DFT results

| compound | case | method | remark | adsorption energy (negative if bound) [eV] |
|---|---|---|---|---|
| EtSH adsorbed on fluorinated α-Al2O3(0001), with 15.3 bridging F per nm² | adsorbed without dissociation, 0.73/nm² | RPBE-D3//r2SCAN+rVV10 | not checked against measurements | -0.30 |
| GaMe3 adsorbed on bare rutile TiO2(110) | adsorbed without dissociation, 0.87/nm² | ωB97M-V//r2SCAN+rVV10 | not checked against measurements; depends on the slab's thickness; at best metastable, as a reacted form is lower in r2SCAN+rVV10 | -0.89 |